{"compound": "Ge7 O16 Zr1", "space_group": "Immm, orthorhombic", "method": "HSE06", "V/N [Å3/atom]": 9.7}
{"compound": "Mn1 Ni2 Sn2", "space_group": "P-3m1, trigonal", "method": "r²SCAN", "V/N [Å3/atom]": 16.6}
{"compound": "Hf1 Te4", "space_group": "Cccm, orthorhombic", "method": "r²SCAN+rVV10", "V/N [Å3/atom]": 34.2}
{"compound": "Hf16 O48 Os1 Zn15", "space_group": "R3, rhombohedral", "method": "HSE06", "V/N [Å3/atom]": 11.6}